Computed values

Within r2SCAN+rVV10, CsTiTeSe (space group No. 9) is found to have a largest local spin magnetic moment μ_spin of 0.876 Bohr magnetons and an enthalpy of mixing ΔH_mix from the C2/c end members CsTiTe₂ and CsTiSe₂ of 4.437 meV per atom. MgH6Cu3O6Cl2 (space group P-3m1) was studied in r2SCAN+D4, where its largest local spin magnetic moment μ_spin equals 0.704 Bohr magnetons. Sc₃VO₆ (space group No. 148) was studied in r²SCAN, where its largest local spin magnetic moment μ_spin equals 1.628 Bohr magnetons. A sheet of Cu2MoBr6 was studied in r²SCAN, where its largest local spin magnetic moment μ_spin equals 2.042 Bohr magnetons. Cs2NpBr6 (space group Fm-3m) was studied in PBEsol+U+D3(BJ), where its largest local spin magnetic moment μ_spin equals 3.230 Bohr magnetons. Within AM05+U, M-type GdTaO4 (space group C2/c) is found to have a largest local spin magnetic moment μ_spin of 6.861 Bohr magnetons. BaY₂NiO₅(100) surface (space group No. 71) (3.7 Å thick) was studied in r²SCAN (remark: not the ground state), where its largest local spin magnetic moment μ_spin equals 1.601 Bohr magnetons. The (010) surface of sanguite (KCuCl3) (space group P21/c) (13.7 Å film) was studied in vdW-DF2 (remark: not the ground state), where its largest local spin magnetic moment μ_spin equals 0.492 Bohr magnetons. Within PBEsol+SOC, AmCl3 (space group P63/m) is found to have a largest local spin magnetic moment μ_spin of 5.641 Bohr magnetons and a maximum absolute site-resolved orbital moment m_orb of 1.768 Bohr magnetons. Si_N in VNCl₄ (space group No. 2) (1 of 6 replaced) was studied in r2SCAN+D3(BJ) (remark: doubtful: differences from other cells or methods may come from unequal k-meshes, smearings or other settings), where its largest local spin magnetic moment μ_spin equals 1.879 Bohr magnetons. Within HSE06, Mo_V (site 1 of 2) in tavorite-type LiPVO₄F (16.7% Mo substitution) (remark: doubtful: two programs disagree under PBEsol) is found to have a largest local spin magnetic moment μ_spin of 1.956 Bohr magnetons. CaIrO₄(010) surface (space group No. 14) (5.1 Å thick) was studied in PBEsol, where its largest local spin magnetic moment μ_spin equals 0.347 Bohr magnetons.